Simulation summary

| Crystal | Symmetry | System | Method | Directional harmonic mean hole mass ⟨1/mh*⟩⁻¹ [m_e] |
|---|---|---|---|---|
| ordered Sc0.5In0.25Ga0.25N | No. 25 | (001) in-plane biaxial strain of +1% | LDA | 0.600 |
| B4 MgO | - | in the ZnO lattice | r2SCAN | 1.145 |
| Hg1 Pb1 S1 Se1 | No. 156 | - | AM05 | 0.731 |
| WMoSTe3 | P3m1 | - | rev-vdW-DF2 | 1.099 |